[HSE06 with spin–orbit coupling] junction between GaP₀.₂₅As₀.₇₅ and AlP₀.₆₈₇₅As₀.₃₁₂₅ on a (001) AlAs₀.₅P₀.₅ substrate: conduction band discontinuity ΔEc (positive if higher in the second layer) = -0.447 eV, valence band discontinuity ΔEv (positive if higher in the first layer) = 0.816 eV, calculated bandgap of the first layer = 1.67 eV, calculated bandgap of the second layer = 2.04 eV
[HSE06 with spin–orbit coupling] junction between Al0.5In0.5As and In0.5Al0.5As0.25P0.75 on a (001) Al0.5In0.5As substrate: conduction band discontinuity ΔEc (positive if higher in the second layer) = 0.199 eV, valence band discontinuity ΔEv (positive if higher in the first layer) = 0.203 eV, calculated bandgap of the first layer = 1.44 eV, calculated bandgap of the second layer = 1.85 eV
[HSE06 with spin–orbit coupling] junction between Al₀.₃₇₅In₀.₆₂₅P and GaAs on a (001) GaAs substrate: conduction band discontinuity ΔEc (positive if higher in the second layer) = -0.282 eV, valence band discontinuity ΔEv (positive if higher in the first layer) = -0.599 eV, calculated bandgap of the first layer = 2.19 eV, calculated bandgap of the second layer = 1.30 eV
[HSE06 with spin–orbit coupling] junction between Ge₀.₂₁₈₇₅Si₀.₇₈₁₂₅ and Ge on a (001) Si₀.₈₇₅Sn₀.₁₂₅ substrate: conduction band discontinuity ΔEc (positive if higher in the second layer) = 0.525 eV, valence band discontinuity ΔEv (positive if higher in the first layer) = -0.617 eV, calculated bandgap of the first layer = 0.786 eV, calculated bandgap of the second layer = 0.694 eV
[a dielectric-dependent hybrid with spin–orbit coupling] junction between KTaO₃ and Sr₀.₅Ca₀.₅Sn₀.₂₅Ti₀.₇₅O₃ on a (001) K₀.₅Ag₀.₅TaO₃ substrate (remark: this method failed a lab check: barrier for electrons): conduction band discontinuity ΔEc (positive if higher in the second layer) = 0.198 eV
[HSE06 with spin–orbit coupling] junction between Ga₀.₁₂₅In₀.₈₇₅As and In₀.₆₈₇₅Al₀.₀₆₂₅Ga₀.₂₅As on a (001) InP substrate: conduction band discontinuity ΔEc (positive if higher in the second layer) = 0.144 eV, valence band discontinuity ΔEv (positive if higher in the first layer) = 0.0863 eV, calculated bandgap of the first layer = 0.369 eV, calculated bandgap of the second layer = 0.600 eV